HSE06 hybrid DFT run on FeAs2 (space group Pnnm), at 5 GPa finished: calculated smallest direct gap = 1.640 eV
PBE+D3(BJ) run on hexagonal Al1 Ba1 Ga1 (space group P6̄m2) finished: density of states within about 0.2 eV of the Fermi level = 0.687 states/eV per atom, mean Fermi velocity = 3.052 10⁵ m/s